Calculated properties

Q: What does r2SCAN+U+rVV10 give for TlCaVCl₆ [#149]?
A: The magnitude of e²qQ/h at the Cl site is 17.3 MHz and the highest ν_NQR(Cl) is 9.05 MHz.

Q: What does r2SCAN+rVV10 give for C₈H₂₂Br₂Si₃ [#15]?
A: The average Bader volume per Si atom is 10.0 Å³, the average Bader volume per C atom is 13.8 Å³, the average Bader volume per H atom is 7.1 Å³ and the average Bader volume per Br atom is 38.1 Å³.